formula & space group & system & method & remark & result \\
\hline
TiSiGe & Amm2, no. 38 & +1.5% (010) biaxial strain, out-of-plane dimension fixed & HISS & - & density of states within about 0.2 eV of the Fermi energy 0.157 states/eV per atom; strain energy 6.797 meV atom⁻¹; mean in-plane stress (negative in compression) 4.763 GPa \\
FeIr$_{4}$ & C2/m, no. 12 & under biaxial strain of -3% in the (001) plane & DFT (PBEsol) & - & density of states within about 0.4 eV of the Fermi energy 0.956 states/eV per atom; highest spin moment of any atom 2.117 μB; strain energy 52.61 meV atom⁻¹; mean in-plane stress (negative in compression) -21.76 GPa \\
Mg$_{4}$Ge$_{4}$Te$_{3}$SSe$_{4}$ & P1, no. 1 & - & r2SCAN meta-GGA & doubtful & hole conductivity effective mass (directional harmonic mean) 0.824 m_0 \\
Rh$_{2}$Ga$_{2}$Sn & P-3m1, no. 164 & - & DFT (PBEsol) & - & incompressibility 137 GPa \\
CaYSe$_{2}$ & R-3m, no. 166 & under biaxial strain of +4.5% in the (0001) plane & DFT (PBEsol) & - & atomic volume 25.0 Å³/atom \\
Pb4ZnS4Se & R3m & - & HSE06 hybrid DFT & - & computed energy band gap 1.00 eV \\
ZrIrCuAl & P-43m, no. 215 & - & DFT (PBEsol) & - & density of states within about 0.4 eV of the Fermi energy 0.572 states/eV per atom; total energy with respect to the F-43m-ordered phase 65.53 meV atom⁻¹ \\
MgCu$_{2}$ZnO$_{4}$ & C2, no. 5 & - & SevenNet-l3i5 (machine-learned potential) & - & atomic volume 11.4 Å³/atom \\